DFT results

| compound | system | method | remark | initial state energy (E_IS) with respect to the isolated neutral DB, gaseous H2 and a hole at the Al0.25Ga0.75N valence band edge [eV] |
|---|---|---|---|---|
| near-interface N dangling bond back-bonded to two Ga and one Al for Si3N4 on polar Al0.25Ga0.75N faces | 1.0 Å into the Al0.25Ga0.75N from interface 2, the N face, (000-1), of Al0.25Ga0.75N against Si3N4, total charge +1, reaction: N-H + H on an anion → bare N + H2 | HISS | one path at one site in one model; the bonds that change differ from those named; the H2 is bound to the site; the path dips below its start; a lower spin state wasn't relaxed; not checked against measurements | -6.01 |